4H(b)-Se2Ta, Au dopant on a Ta site (site 1 of 2), doped with 25% gold
functional: rVV10
density of states within about 0.4 eV of the Fermi energy: 0.694 states/eV per atom

C2CuNZr4 (space group R-3m), neutral C on the N site, supercell of 32 atoms
functional: GGA-PBEsol
density of states within about 0.4 eV of the Fermi energy: 0.459 states/eV per atom

β-AuTi3 (space group Pm-3n), Ag dopant on a Ti site, 1 of 24 replaced
functional: SOGGA
density of states within about 0.4 eV of the Fermi energy: 1.117 states/eV per atom

Ga5RuSc (space group P4/mmm), Ta dopant on a Sc site, 1 of 4 replaced
functional: HSE
density of states within about 0.4 eV of the Fermi energy: 0.296 states/eV per atom

BaSr3Zn2 (space group C2/m), neutral H interstitial, supercell of 36 atoms
functional: r2SCAN+SOC
density of states within about 0.4 eV of the Fermi energy: 1.091 states/eV per atom

GaNb4Ni (space group P4/mcc), neutral Nb-site vacancy, supercell of 24 atoms
functional: HSEsol
density of states within about 0.4 eV of the Fermi energy: 0.658 states/eV per atom

Ba2LaPd4Sn3 (space group C222), Cs substituting for Ba, 1 in 6
functional: r2SCAN+SOC
density of states within about 0.4 eV of the Fermi energy: 0.575 states/eV per atom

Co5RuTa2 (space group Cmmm), Zr dopant on a Ta site, 1 of 8 replaced
functional: r2SCAN+SOC
density of states within about 0.4 eV of the Fermi energy: 0.968 states/eV per atom

C5Nb2Si2Zr (space group P3m1)
functional: HSE
density of states within about 0.4 eV of the Fermi energy: 0.229 states/eV per atom

La2Ni9Si (space group Cmmm)
functional: HISS
density of states within about 0.4 eV of the Fermi energy: 0.449 states/eV per atom

GeV6W (space group Pm-3), neutral Ge-site vacancy, supercell of 32 atoms
functional: r2SCAN+SOC
density of states within about 0.4 eV of the Fermi energy: 1.041 states/eV per atom

TaW7 (space group P-4m2)
functional: r²SCAN
density of states within about 0.4 eV of the Fermi energy: 0.478 states/eV per atom
enthalpy of mixing ΔH_mix with respect to pure Pm-3n tantalum and Pm-3n tungsten: -23.79 meV/atom

Ag5Al7Y (space group C2), Cd dopant on an Al site (next to 6 Ag, 7 Al and 1 Y), 1 of 14 replaced
functional: GGA-PBEsol
density of states within about 0.4 eV of the Fermi energy: 0.257 states/eV per atom

B2SiTa5 (space group Fmmm)
functional: r2SCAN+D3(BJ)-ATM+SOC
density of states within about 0.4 eV of the Fermi energy: 0.315 states/eV per atom

ZrTiZn4 (space group F-43m)
functional: v2-sregTM
density of states within about 0.4 eV of the Fermi energy: 0.621 states/eV per atom
electron spin polarization in an energy window around EF: -16.05 %
largest on-site spin moment: 1.035 Bohr magnetons

Cu4InTb (space group F-43m), Ag dopant on a Cu site, 1 of 16 replaced
functional: HSE
density of states within about 0.4 eV of the Fermi energy: 0.132 states/eV per atom
electron spin polarization in an energy window around EF: -7.02 %
total spin magnetic moment of the cell: 24.07 Bohr magnetons
largest on-site spin moment: 6.046 Bohr magnetons

Au3Ba4Zn (space group Pmm2)
functional: vdW-DF3-opt2
density of states within about 0.4 eV of the Fermi energy: 0.751 states/eV per atom

Ti6NO2 (space group P-31m), neutral O interstitial, 27-atom cell
functional: GGA-PBEsol
density of states within about 0.4 eV of the Fermi energy: 0.618 states/eV per atom

C3Nb2Ta4 (space group P31m)
functional: HSE
density of states within about 0.4 eV of the Fermi energy: 0.199 states/eV per atom

AlMgZr2 (space group P4/mmm)
functional: GGA-PBEsol
density of states within about 0.4 eV of the Fermi energy: 0.753 states/eV per atom

CoFe3Ni6Pt4 (space group Pm)
functional: HSE
density of states within about 0.4 eV of the Fermi energy: 0.343 states/eV per atom
electron spin polarization in an energy window around EF: -25.29 %
largest on-site spin moment: 3.442 Bohr magnetons

CGa2NSc4 (space group P-3m1)
functional: HSE
density of states within about 0.4 eV of the Fermi energy: 0.297 states/eV per atom

BaSe3Ta (space group P63/mmc), Sr dopant on a Ba site, 1 of 6 replaced
functional: r²SCAN
density of states within about 0.4 eV of the Fermi energy: 0.356 states/eV per atom

Cu5Pt5Y2 (space group Pmmm), neutral H interstitial, supercell of 24 atoms
functional: HSE
density of states within about 0.4 eV of the Fermi energy: 0.252 states/eV per atom

Pd3Se2Tl2 (space group R-3m), Te dopant on a Se site, 1 of 8 replaced
functional: LDA
density of states within about 0.4 eV of the Fermi energy: 0.531 states/eV per atom

CCoCuLa2 (space group P4/mmm)
functional: MS0
density of states within about 0.4 eV of the Fermi energy: 0.547 states/eV per atom

Ca5P2Sb (space group Fmmm)
functional: HSEsol
density of states within about 0.4 eV of the Fermi energy: 0.249 states/eV per atom

BaRh6Ge4 (space group P-6m2)
functional: GGA-PBEsol
density of states within about 0.4 eV of the Fermi energy: 0.428 states/eV per atom

Ba2GaGePt6 (space group R-3m), neutral interstitial Pt, supercell of 30 atoms
functional: r²SCAN
density of states within about 0.4 eV of the Fermi energy: 0.377 states/eV per atom

AuIn3S8Sn2 (space group R3m), neutral In-site vacancy, supercell of 28 atoms
functional: r²SCAN
density of states within about 0.4 eV of the Fermi energy: 0.208 states/eV per atom

AlAs6In5 (space group P-1), neutral interstitial Al, supercell of 36 atoms
functional: r²SCAN
density of states within about 0.4 eV of the Fermi energy: 0.373 states/eV per atom

Mo2S8TaV (space group Imm2)
functional: HSE06+D3(BJ)
density of states within about 0.4 eV of the Fermi energy: 0.062 states/eV per atom
electron spin polarization in an energy window around EF: -68.14 %
largest on-site spin moment: 1.440 Bohr magnetons